Calculated properties

* Co3Ni4Zn (I4/mmm): phonons alone in PBEsol, with the spins held in order, at 300 K phonon-limited electrical resistivity at 300 K 4.04 micro-ohm cm, electron MFP for e-ph scattering ℓ_e-ph(300 K) 36.1 nm